DFT results

DFT-PBEsol run on CrZnSF5 in P1, Hg substituting for Zn (4-fold site), 1 in 4 finished: total spin moment per cell = 12 Bohr magnetons, max. atomic spin moment ms = 2.446 Bohr magnetons
DFT-r2SCAN run on ZnAlNO in Pmc2_1, no. 26, As substitutional on O, 1 out of 8 finished: total spin moment per cell = 1 Bohr magnetons, max. atomic spin moment ms = 0.306 Bohr magnetons